r2SCAN run on WAl₅ [R-3c] finished: mass density = 5.833 g cm⁻³, avg. NN distance r_NN = 2.712 Å, a-axis lattice constant = 4.893 Å, length of lattice vector c = 26.25 Å, average nearest-neighbor distance at the 12-coordinate W site = 2.771 Å [measured: WAl5 (δ, hexagonal MoAl5-type): density 5.71 g/cm³ (X-ray)]